First-principles data

cubic KLaO2 in Fd-3m, #227 was studied in r²SCAN, where its density equals 4.74 g/cm³, its energy above competing phases equals 9 meV/atom and its cohesive energy equals 5.47 eV/atom. In experiments on KLaO2 (α-NaFeO2 type, R-3m), the density is 4.72 g/cm³ (X-ray density).
hexagonal RbPtTl in P6_3/mmc, #194 (treated as non-magnetic) was studied in r²SCAN, where its density equals 8.21 g/cm³ and its states at Fermi level equals 0.346 per eV per atom.
NbNiP2 in Pnma was studied in r²SCAN, where its density equals 6.46 g/cm³, its energy above competing phases equals 11 meV/atom, its cohesive energy equals 5.27 eV/atom and its states at Fermi level equals 0.31 per eV per atom. As measured, it has a density of 6.25 g/cm³ (orthorhombic, directly measured density).
Within GGA-PBE, tetragonal CuAu2TaSe4 in P-42m, #111 is found to have a density of 7.33 g/cm³, an energy above competing phases of 6 meV/atom and a cohesive energy of 3.94 eV/atom.
Within r²SCAN, Sr3(AsO4)2 in R-3m is found to have a density of 4.96 g/cm³, an energy above competing phases of -162 meV/atom and a cohesive energy of 5.12 eV/atom.
Within r²SCAN, monoclinic K2NbO3(OH) in P2_1, #4 is found to have a density of 3.64 g/cm³ and a cohesive energy of 5.00 eV/atom.
Within r²SCAN, tetragonal CaZn2Al2 in I4/mmm, #139 is found to have a density of 3.93 g/cm³, an energy above competing phases of -38 meV/atom, a cohesive energy of 2.78 eV/atom and a states at Fermi level of 0.34 per eV per atom.
Within r2SCAN+D4, monoclinic Zr3Te4 in Pm, #6 is found to have a density of 6.87 g/cm³, an energy above competing phases of 44 meV/atom and a states at Fermi level of 0.23 per eV per atom.
Within r2SCAN+rVV10, tetragonal Na4PtH4 in I4/m, #87 is found to have a density of 3.78 g/cm³, an energy above competing phases of 77 meV/atom, a cohesive energy of 2.48 eV/atom and a states at Fermi level of 0.16 per eV per atom.
Within r2SCAN+rVV10, monoclinic KSbBr2Cl2 in P2/c, #13 is found to have a density of 3.44 g/cm³, an energy above competing phases of 20 meV/atom and a cohesive energy of 2.86 eV/atom.
orthorhombic indium(I) bromide in Cmcm, #63 was studied in r2SCAN+rVV10, where its density equals 5.20 g/cm³, its energy above competing phases equals -19 meV/atom and its cohesive energy equals 2.81 eV/atom. Measurements on InBr (Cmcm) find a density of 4.96 g/cm³ (orthorhombic).
Within r2SCAN+rVV10, Pb2OSe in P4/nmm is found to have a density of 8.34 g/cm³ and a cohesive energy of 3.81 eV/atom.